Al1 Ge2 Hf2 (P4/mbm) by GGA-PBE -> net magnetic moment μ 0.00 Bohr magnetons per atom